DFT results

Cs2TeI6 [Fm-3m, #225], (001)-plane biaxial strain: +0.8%
functional: DFT (PBEsol)
V/N: 44 Å^3/atom